Computed values

- Zr4Nb5 in P-3m1, on the lattice of Ta4Nb5: HSE06 calculated energy gap 0.00 eV
- Rb2KAs in P6_3/mmc, +0.5% biaxial strain in the (0001) plane: HSE06 calculated energy gap 0.48 eV
- C12H14N4O6Hg in P-1, on the lattice of C12H14N4O6Zn: evGW0@r2SCAN calculated energy gap 5.05 eV
- Ce2Ir3PdSi4 in P-4m2, at 10 GPa: HSE06 calculated energy gap 0.00 eV
- CoC6N6H3 in P-31m: HSE06 calculated energy gap 6.68 eV
- C8H10INO in P-1: LDA calculated energy gap 1.93 eV
- Ge5Si10C in P3m1, +2% biaxial strain in the (0001) plane, other dimensions held: HSE06 calculated energy gap 0.00 eV
- AlB2-type molybdenum diboride, -3% biaxial strain in the (11-20) plane: PBEsol calculated energy gap 0.00 eV; vs experimental value: unstrained MoB2 (hexagonal, P6/mmm): band gap 0 eV (metallic, no gap)